Calculated properties

Compound, Symmetry, Case, Method, Electronic density of states near the Fermi level (within about 0.4 eV) [states/eV per atom], Spin polarization ratio near the Fermi energy [%], Maximum local spin moment [Bohr magnetons]
Fe2AsSb, Amm2, +3% biaxial strain in the (001) plane, DFT (PBE), 1.009, -39.95, 1.539